Simulation summary

crystal, space group, system, functional, remark, result
gas-phase electron-impact dissociative ionization MoO₂(OH) + e⁻ → O⁺ + MoO(OH) + 2e⁻, -, -, r2SCAN-D4//ωB97X-D3(BJ), not checked against measurements, thermochemical reaction threshold ΔE(0 K) 20.22 eV
gas-phase reaction La(tBu)3 → LaH(tBu)2 + Me2C=CH2, -, -, PBE0-D3(BJ), not checked against measurements; the saddle lies below the separated products, "enthalpy of activation at 298 K (one step) 54.3 kJ mol⁻¹; ΔS‡ (298 K, 1 bar), one step -11 J/(mol K)"
bare TiN(100), -, "reaction Si(nBu)(OH)3 → Si(nBu)(OH)2* + OH* (Si(nBu)(OH)3 = butyltrihydroxysilane), 1.16 nm² cell", r2SCAN+rVV10, this method missed its lab check on barriers, surface reaction barrier starting from the adsorbed state 0.73 eV; E_TS relative to the separated reactants -1.45 eV
"5-atom Mo cluster on the bare, p(2×2)-reconstructed Si(100) surface with buckled dimers", -, "lowest form found, unreacted with the surface", rev-vdW-DF2, the same calculation in r2SCAN+rVV10 missed its lab check; an atom lies within the surface; rests on an intact structure that is metastable against reacting with the surface; a cluster reacted with the surface in this method; the flat form isn't level, "energy released per atom when isolated adatoms aggregate into the cluster (positive if exothermic) 0.49 eV; formation energy per atom relative to the bulk metal 1.29 eV; per-atom atomization energy of the supported cluster, to free atoms and the bare surface 5.47 eV; fragmentation energy, N → 3 + 2 atoms, both fragments adsorbed 1.17 eV"
Σ51 (551)[1-10] symmetric tilt grain boundary in bcc W, -, -, r²SCAN, not checked against measurements; may depend on the cell's size, work of separation of the interface 5.14 J/m2
Ia-3 phase of In₂O₃ in which scandium substitutes for 6.25% of the indium atoms (1.9×10²¹ dopants per cm³), -, "periodic array of neutral dopants, site beside 6 O, at the undoped r2SCAN lattice, a competing form, moved to the site beside 6 O, site symmetry -3", r²SCAN, not checked against measurements, energy relative to the preferred form with site symmetry 2 0.05 eV; mean radius R_1 of the first coordination shell of Sc 2.143 angstrom; off-centre displacement of scandium 0.00 angstrom
a-InGaZnO (In:Ga:Zn = 4:1:1), -, "O atom (bonded to 3 In and 1 Zn at 2.05 to 2.25 Å), defect-free, quenched sample 1", LAK on r2SCAN geometries, such values missed their lab check; a learned potential made the glass, ¹⁷O C_Q 0.82 MHz
gaseous RhCp(CO)(PMe3), -, name: carbonyl(cyclopentadienyl)(trimethylphosphine)rhodium, binary-encounter-Bethe (BEB) theory on Hartree-Fock orbitals with an ωB97M-V threshold, not checked against measurements; Hartree-Fock's electronic state may differ from DFT's, electron-impact TICS at 8 eV 0.390 Å²; electron-impact TICS at 10 eV 1.24 Å²; electron-impact TICS at 12 eV 2.56 Å²; electron-impact TICS at 15 eV 5.15 Å²; electron-impact TICS at 20 eV 11.3 Å²; electron-impact TICS at 30 eV 20.8 Å²
reaction MoO2(acac)2(g) + 1/3 (CH3)2NNH2(g) → Mo(s) + 1/3 CH3NCH2(g) + 11/3 CH3CHO(g) + 1/3 HCN(g) + 7/3 CO(g), -, acac: acetylacetonate, ωB97M(2) with measured sublimation enthalpies, the same calculation in ωB97M-V missed its lab check, enthalpy of reaction at 298 K 4.48 eV
"dissociative attachment (e + NiI → Ni + I⁻, gas phase)", -, -, CCSD(T)//ωB97X-D3(BJ), not checked against measurements, thermochemical reaction threshold ΔE(0 K) -0.06 eV
beta-Ga2O3, C2/m, "As on Ga's site, octahedral Ga site, neutral, 1e20 defects/cm³, 300 K, relaxation-time approximation", PBEsol (partly with r2SCAN force constants) + T-matrix and Boltzmann transport, the same calculation in r2SCAN missed its lab check, phonon frequency at 50% thermal conductivity accumulation 2.1 THz; MFP at the 50% point of the phonon thermal conductivity accumulation function 79 nm
amorphous InZnO_x (In/Zn = 1/1), -, "O atom (bonded to 3 In and 1 Zn; 2.66 Å from the defect) at interstitial H (charge -1; as H on metal; nearest metals In at 2.0 Å, In at 2.0 Å, Zn at 2.8 Å, In at 2.9 Å and In at 3.8 Å)", r²SCAN, "not checked against measurements; a learned potential made the glass; usually not the lowest form at this charge; without the cell's charged background, about 0.2 eV higher per unit of positive charge; with the core hole its sign may differ", "initial-state O 1s core-level shift (CLS) from the mean O binding energy in the defect-free film 0.12 eV; O 1s binding energy shift in the initial-state approximation, relative to the same atom without the defect -0.29 eV"